Within Boltzmann equation in PET-MAD, on a structure that the potential relaxed and DFT didn't, Li6MgTiN4 in I-4 (temperature: 300) is found to have a Tr(κL)/3 at 300 K (BTE, ML interatomic potential) of 6.62 W/m-K, a lattice contribution to the thermal conductivity at 300 K, maximum over all directions (Boltzmann transport, machine-learnt potential) of 8.01 W/m-K, a lowest principal lattice thermal conductivity (LTC) at 300 K from a phonon BTE calculation with a machine learning potential (MLP) of 3.85 W/m-K, a κph anisotropy ratio (max/min, 300 K, MLFF + BTE) of 2.08, an orientation-averaged phonon thermal conductivity at 300 K excluding phonon-isotope scattering (BTE with MLIP force constants) of 6.69 W/m-K and an avg. phonon linewidth/frequency (300 K, BTE, ML potential) of 4.1 %.

NaHoIn8 in Amm2 was studied in r²SCAN, where its average volume per atom equals 25.2 Å^3/atom.

Within r2SCAN+rVV10, Ga2CrS4 in C2/m is found to have an effective hole mass mh* along the direction of largest mass of 8.51 m₀, an energy separation to the next band at the valence band maximum of 1.38 eV, a minimum interband spacing to the next-higher band over near-edge electron states of 0.17 eV and a minimum splitting between the top two valence bands near the VBM of 1.23 eV.

GaGeS in R-3m was studied in r²SCAN, where its smallest principal value of the conduction-band effective mass tensor equals 0.17 m₀, its maximum directional electron effective mass equals 0.25 m₀, its conduction-band density of states effective mass equals 0.18 m₀, its vertical energy gap from the conduction band edge to the next band up equals 1.21 eV, its minimum interband spacing to the next-higher band over near-edge electron states equals 1.11 eV and its minimum eigenvalue of the hole effective-mass tensor equals 0.26 m₀.